Computed values

With r²SCAN, we obtain for MgZnO2 (Pmc21) with Mo on 3.12% of the Zn sites (6.6×10²⁰ cm⁻³) (ordered alloy, periodic array of neutral dopants, at the undoped r2SCAN lattice, site symmetry 1, no spin-orbit coupling) (remark: the same calculation in HSE06 missed its lab check; another form is close in energy, and other methods may prefer it) a Fermi energy referenced to the VBM of 3.386 eV, an energy upshift ΔE of the fundamental absorption edge of 0.734 eV, an electron optical mass of 0.467 m_e and an ω$_p$ (unscreened) of 1.40 eV.
With r2SCAN + one-dimensional multiphonon theory with HSE06 coupling, we obtain for P on Si's site next to Sn on Si's site in alpha-quartz SiO2 (P3221) (net spin 1 μB at charge 0 and 0 μB at charge -1, in a metastable form at charge 0) (remark: one vibration describes it poorly; other routes probably dominate; such values missed their lab check badly, and real capture can be far faster) a hole trapping cross-section at room temperature, direct multiphonon mechanism, trap charge -1 before capture of 1.7e-24 cm².
Calculations on an H atom (neighbours Zn at 1.82 Å (which has 4 O), In at 1.98 Å (5 O); nearest O at 2.27 and 2.45 Å; H at 1.260 Å) at two interstitial H from a split H2 (charge 0; as one H on metal and a hydroxyl; the metals nearest to either H are Zn at 1.8 Å, In at 2.0 Å, Zn at 2.5 Å, In at 2.6 Å and In at 2.6 Å) in amorphous In-Zn oxide (In:Zn = 2:1) with HSE06 on r2SCAN geometries (remark: such values missed their lab check, which had only other elements; a learned potential made the glass) yield a ²H quadrupole coupling constant C_Q of -0.033 MHz and an electric field gradient asymmetry parameter of 0.35.
With rev-vdW-DF2, we obtain for AlH$_3$ on Al-terminated NiAl(100) (remark: this method missed its lab check on binding energies) a free energy of adsorption with harmonic vibrational contributions at 200 °C and 10 Pa of -1.60 eV, a free energy of adsorption with harmonic vibrational contributions at 300 °C and 10 Pa of -1.34 eV and a free energy of adsorption with harmonic vibrational contributions at 400 °C and 10 Pa of -1.08 eV.
Calculations on R3m InGaZnO$_4$ with W substituted for 6.25% of the Zn atoms (7.7×10²⁰ cm⁻³) (layer-ordered structure (Ga and Zn on separate layers), neutral dopants in a periodic supercell, pristine r2SCAN lattice constants, 3m site symmetry) with r²SCAN (remark: not checked against measurements) yield an average first-shell distance around tungsten of 2.002 Å, a shortest distance from W to an atom in its first coordination shell of 1.934 Å, a maximum W–ligand bond length of 2.192 Å, a W off-centering distance of 0.12 Å, a net magnetic moment per dopant of 2.03 μB and a mean bond distance between the atom to be replaced and its first neighbours in the perfect host crystal of 1.987 Å.
Calculations on an H atom (of a hydroxyl; nearest O at 0.972 and 2.34 Å; its O has Ga at 1.93 Å (which has 5 O), Zn at 1.98 Å (4 O), Zn at 2.31 Å (5 O)) at interstitial H (charge -1; as a hydroxyl; nearest metals Zn at 2.4 Å, Ga at 2.4 Å, Zn at 2.4 Å, Zn at 2.6 Å and Ga at 3.2 Å) in Ga-Zn-O in the amorphous phase (Ga:Zn at. ratio 1:1) with HSE06 on r2SCAN geometries (remark: such values missed their lab check, which had only other elements; a learned potential made the glass; metals trap two of the electrons; includes a lasting rearrangement of the glass) yield a ²H quadrupole coupling constant C_Q of 0.278 MHz and an electric field gradient asymmetry parameter of 0.05.
Calculations on gaseous ZrF2(OH) (name: difluoro(hydroxo)zirconium) with binary-encounter-Bethe (BEB) theory on G0W0 levels//ωB97X-D3(BJ) (remark: not checked against measurements) yield a total cross section for ionization by electron impact at 50 eV of 7.80 Å², a total cross section for ionization by electron impact at 70 eV of 8.70 Å², a total cross section for ionization by electron impact at 100 eV of 8.95 Å², a total cross section for ionization by electron impact at 200 eV of 7.77 Å², a total cross section for ionization by electron impact at 500 eV of 4.93 Å² and a total cross section for ionization by electron impact at 1000 eV of 3.09 Å².
Calculations on gaseous V(NCO)4 (name: tetrakis(isocyanato)vanadium) with ωB97X-D3(BJ) yield a vibrational zero-point energy of 1.460 eV.